DFT results

Calculations on ZnAl2Se4 (Ama2) with PET-OMAD-S (machine-learned potential) yield a total-energy difference E − E(ordered I-4) of 18.25 meV atom⁻¹.

Calculations on In2GaAlN4 (Ama2) with SevenNet-0 (machine-learned potential) yield a total-energy difference E − E(ordered I-4) of 24.19 meV atom⁻¹.

Calculations on Ga4NPAs2 (Ama2, No. 40) with r2SCAN meta-GGA (remark: doubtful: it includes the strain energy of another functional's geometry) yield a total-energy difference E − E(ordered I-4) of 2.709 meV atom⁻¹.

Calculations on ZnGa2Te4 (zinc gallium telluride) (Ama2, No. 40) with DFT (PBE) yield a total-energy difference E − E(ordered I-4) of 13.38 meV atom⁻¹.

With DFT (PBE), we obtain for InGaAl2N4 (I-42m, No. 121) a total-energy difference E − E(ordered I-4) of 8.486 meV atom⁻¹.

Calculations on HgIn2Te4 (Fmm2, No. 42) with DFT-LDA yield a total-energy difference E − E(ordered I-4) of 0.428 meV atom⁻¹.

With DFT-LDA, we obtain for CdIn2Te4 (Fmm2) (remark: doubtful: it includes the strain energy of another functional's geometry) a total-energy difference E − E(ordered I-4) of 1.794 meV atom⁻¹.

With DFT-LDA, we obtain for CdZnSn2Sb4 (Ama2, No. 40) (remark: doubtful: it includes the strain energy of another functional's geometry) a total-energy difference E − E(ordered I-4) of 23.04 meV atom⁻¹.

Calculations on CdIn2Se4 (cadmium indium selenide) (Fmm2, No. 42) with DFT (PBEsol) yield a total-energy difference E − E(ordered I-4) of 1.057 meV atom⁻¹.

With DFT (PBEsol), we obtain for Ag2InAlSe4 (Fmm2) a total-energy difference E − E(ordered I-4) of 18.12 meV atom⁻¹.

With r2SCAN meta-GGA, we obtain for ZnGa2S4 (zinc thiogallate) (Aem2, No. 39) (remark: doubtful: it includes the strain energy of another functional's geometry) a total-energy difference E − E(ordered I-4) of 15.40 meV atom⁻¹.

With DFT (PBEsol), we obtain for AgCuIn2Se4 (Aem2, No. 39) a total-energy difference E − E(ordered I-4) of 29.95 meV atom⁻¹.

Calculations on Ag2GaAlS4 (Aem2, No. 39) with DFT (PBEsol) (remark: doubtful: it includes the strain energy of another functional's geometry) yield a total-energy difference E − E(ordered I-4) of 58.68 meV atom⁻¹.

Calculations on In4PAsSb2 (Aem2) with PBE+D3 (remark: doubtful: it includes the strain energy of another functional's geometry) yield a total-energy difference E − E(ordered I-4) of 1.232 meV atom⁻¹.

With DFT (PBE), we obtain for Ag2ZnSiSe4 (C2) (C2 order) a total-energy difference E − E(ordered I-4) of 81.02 meV atom⁻¹.

With PBEsol+U, we obtain for SrCaZrTiO6 (P-421m, No. 113) (remark: doubtful: it includes the strain energy of another functional's geometry) a total-energy difference E − E(ordered I-4) of 5.498 meV atom⁻¹.